Formula, Symmetry, System, Method, Remark, Result
nickel platinum fluoride (NiPtF6), P312, -, PET-OMat-S (machine-learned potential), without LO-TO splitting, highest zone-center phonon 578 cm⁻¹
magnesium sodium tin selenide (MgNa2SnSe4), I-4, -, r2SCAN, -, volume 29.4 Å³ per atom
C12H10Br2CdN2O4, P-1, -, HSE06+D3, -, computed band gap 3.27 eV
intermetallic MnAl6Sn2, P-62m, -, r2SCAN, -, density of states within about 0.2 eV of the Fermi level 0.303 states/eV per atom; spin polarisation near the Fermi level -16.25 %; shear modulus (Hill average) 31.31 GPa; Young's modulus (Hill average) 81.91 GPa; elastic constant C11 122.4 GPa; elastic constant C12 65.73 GPa
intermetallic WNi7, Fm-3m, uniaxially strained by +2.4% along [111], HSE06, doubtful, magnetic moment 0.15 μB per atom
intermetallic Ti4CuAl, P4/mmm, -, PBEsol, -, formation energy -0.19 eV per atom
zinc hafnium oxide (ZnHfO3), R-3, -, r2SCANh, -, computed band gap 5.57 eV
Cd5SSeTe3, R3m, -, r2SCAN, -, electron effective mass 0.10 electron masses
intermetallic Sr9Cd4Bi9, Pbam, "(010) biaxial strain, ε = +1%", r2SCAN+D3(BJ), -, volume 34.8 Å³ per atom
V5MoFe4, P4/mmm, -, PBEsol, -, Poisson's ratio (Hill average) 0.350; longitudinal speed of sound in a polycrystal 6.513 km/s; transverse speed of sound in a polycrystal 3.125 km/s; elastic Debye temperature 457.3 K
Ga2Al2Te5Se, P1, -, PBEsol, -, electron effective mass 0.22 electron masses
intermetallic W2IrRh3Al2, Fmm2, -, SCAN, -, density of states within about 0.4 eV of the Fermi level 0.295 states/eV per atom
intermetallic Ni3Pd2CuSn2, Pm, -, HSE06, doubtful: it includes the strain energy of another functional's geometry, formation energy -0.28 eV per atom
ZnPbGe4N2, P-6m2, -, rVV10, -, volume 18.4 Å³ per atom
C3Si2, Imma, -, r2SCAN, -, density of states within about 0.2 eV of the Fermi level 0.106 states/eV per atom
BaGa4O7, Pmn21, -1% biaxial strain in the (001) plane, HSE06, -, volume 14.6 Å³ per atom